DFT results

We ran DFT-HSE06 on Mn3WO6 (R-3, No. 148) and found that its electronic permittivity is 4.75, its refractive index is 2.18, its birefringence is 0.021, its reflectance below the gap is 0.138 and its electronic polarisability is 15.8 Å³ per formula unit. When CeTeCl (P4/nmm, No. 129) (T/K = 300) is calculated with r2SCAN+rVV10, the frequency below which heat is carried in 100 nm grains (50%) is 77 cm-1 and the frequency below which heat is carried in 100 nm grains (90%) is 190 cm-1.